La2Pd3Al4Ge (P-4m2) by r²SCAN -> formation energy -0.82 eV/atom
AgAuH2F8 (C2/m) by r2SCAN+rVV10 -> formation energy -1.31 eV/atom
Pb$_2$Cu(BO$_3$)$_2$ (P2$_1$/c) by r2SCAN+U -> formation energy -1.90 eV/atom
Hf$_4$ZnGa$_3$ (Pmm2) by r²SCAN -> formation energy -0.50 eV/atom